We ran optPBE-vdW on InGa3BP5 (R3m) (remark: doubtful: it includes the strain energy of another functional's geometry) and found that its enthalpy of formation is -0.19 eV/atom.

When WMnFeAl (No. 216) is calculated with hybrid DFT (HSE06), the enthalpy of formation is 0.35 eV/atom.

When Ge6SiO8 (No. 216) is calculated with DFT (r2SCAN), the enthalpy of formation is -1.56 eV/atom.

We ran PBEsol+D3(BJ) on CuAgZnSiSTe3 (No. 1) (remark: doubtful: it includes the strain energy of another functional's geometry) and found that its enthalpy of formation is -0.12 eV/atom.

We ran PBEsol+SOC on Zr2MgAl (No. 65) (remark: doubtful: it includes the strain energy of another functional's geometry) and found that its enthalpy of formation is -0.19 eV/atom.

When SnCdSe2 (P63mc) is calculated with SevenNet-0 (machine-learned potential) (remark: doubtful: it includes the strain energy of another functional's geometry), the enthalpy of formation is -0.34 eV/atom.

We ran hybrid DFT (HSE06) on SnZr3CGe3 (No. 156) and found that its enthalpy of formation is 0.25 eV/atom.

When In3B2As5 (Imm2) is calculated with MS0, the enthalpy of formation is 0.02 eV/atom.

We ran DFT (r2SCAN) on K2CrH5 (No. 123) and found that its enthalpy of formation is -0.26 eV/atom.

We ran hybrid DFT (HSE06) on PdS2F (No. 20) and found that its enthalpy of formation is -0.55 eV/atom.

When K4AuCl3 (No. 221) is calculated with PET-MAD-S 1.6 (machine-learned potential), the enthalpy of formation is -1.73 eV/atom.

We ran hybrid DFT (HSE06) on Ti3SiC (Pm-3m) and found that its enthalpy of formation is -0.65 eV/atom.

When SrZrO3 (Pnma) is measured, the formation enthalpy is -1778.2 kJ/mol, or -3.686 eV/atom (298 K). When strontium zirconate (No. 148) is calculated with DFT-LDA (remark: doubtful: it includes the strain energy of another functional's geometry), the enthalpy of formation is -3.60 eV/atom.

We ran SevenNet-0 (machine-learned potential) on CaCuSi3 (I4mm) and found that its enthalpy of formation is -0.30 eV/atom.

When CsCuC2 (P4/mmm) is calculated with DFT (r2SCAN), the enthalpy of formation is 0.17 eV/atom.

When Ba2N2F (No. 15) is calculated with rev-vdW-DF2 (remark: doubtful: it includes the strain energy of another functional's geometry), the enthalpy of formation is -1.66 eV/atom.

When CdZnPb2As4 (No. 82) is calculated with hybrid DFT (HSE06) (remark: doubtful: it includes the strain energy of another functional's geometry), the enthalpy of formation is -0.07 eV/atom.

When K3AgAu2Cl6 (No. 12) is calculated with DFT (r2SCAN), the enthalpy of formation is -1.28 eV/atom.

When TiMo7 (No. 65) is calculated with hybrid DFT (HSE06), the enthalpy of formation is -0.08 eV/atom.

When TlInPd2F6 (No. 225) is calculated with DFT (r2SCAN), the enthalpy of formation is -1.54 eV/atom.

When Be2Zn3CdTe6 (No. 1) is calculated with DFT (PBEsol), the enthalpy of formation is -0.37 eV/atom.

We ran DFT-LDA on TiV3NiZn (No. 139) (remark: doubtful: it includes the strain energy of another functional's geometry) and found that its enthalpy of formation is -0.06 eV/atom.

We ran DFT (PBEsol) on Mg5SSe3Te (No. 160) and found that its enthalpy of formation is -1.15 eV/atom.

When MgPtPd2 (No. 123) is calculated with PET-OMAD-S (machine-learned potential), the enthalpy of formation is -0.51 eV/atom.